First-principles data

DFT-r2SCAN run on single quintuple layer of Ga2Se2Te in the α-In2Se3 type with Se-Ga-Te-Ga-Se atomic sheets from the bottom, in a form that is polar, but stacked as AbBaC, on the polar form's lattice (remark: not checked against measurements; rough, as the gap is nearly or fully closed; the gap closes away from the polar form, so it's sensitive to the k-mesh; the polar form is unstable) finished: total energy minus that of the polar structure = -1.96 meV per 5-atom cell
r²SCAN+rVV10 run on hydroxylated (101) face of α-cristobalite SiO2 with 4.9 OH nm⁻² present as single silanols, band of the Si-O stretch of OH bonded to Si (mixed with the bend of OH bonded to Si; motion of the slab's own bonds; the higher in wavenumber of 2 such; 3 modes per cell) at the reacting site after the step O-H* + HfCp2Me2 → O-Hf(C5H5)2Me* + CH4, cell covering 1.6 square nanometres (remark: such values missed their lab check in r2SCAN+rVV10; the product may have lower forms) finished: lower end of the band's harmonic frequency range = 967 1/cm, highest harmonic frequency in the band = 981 1/cm, harmonic vibrational frequency for an electric field normal to the surface = 970 1/cm, IR frequency in the harmonic approximation, with the E-field along the surface = 977 1/cm
ωB97M-V/SMD//B3LYP-D4 with no outer waters run on aqueous [La(SO4)(OH)(H2O)6] complex, distorted dodecahedral, singlet, ligand bound by 1 sulfuryl O; ligand, in any protonation state: sulfate finished: partial charge on La from IAO population analysis = 1.69 e, total IAO charge on coordinated SO4 = -1.59 e, mean IAO partial charge on the H₂O ligands = 0.09 e, sum of IAO atomic charges over the OH ligand = -0.61 e, net atomic charge of the most positive H from IAO population analysis = 0.428 e
PBEsol on r²SCAN+rVV10 geometries run on free-standing 6-cation-layer (100) slab of body-centred tetragonal P42/mnm AlN, Miller indices referred to a 5.3 × 5.3 × 3.1 Å cell, 2×1 surface cell, 2 H2O adsorbed per 33 Å² cell on each surface (remark: not checked against measurements; sensitive to the arrangement of H) finished: absolute vacuum-level difference between the two surfaces = 0.00 eV